Computed values

Pd₂Te₂SeS, chlorine dopant on a selenium site (Cl_Se) in a sheet, 1/4 substitution by PET-MAD-S 1.6 (machine-learned potential) (remark: doubtful: it includes the strain energy of another functional's geometry) → energy of substitution -0.44 eV
trigonal MnSeF (space group P3m1, trigonal), two-dimensional crystal, number of layers: 1 by HSE06 (remark: doubtful: it includes the strain energy of another functional's geometry) → E_f -1.50 eV per atom